1. Ag5CuSn2 [Pm]: optB86b-vdW (remark: doubtful: it includes the strain energy of another functional's geometry) formation energy per atom -0.01 eV per atom
2. In₂MnFeO₆ [P6̄m2, No. 187]: PBE (remark: not the ground state) formation energy per atom -1.48 eV per atom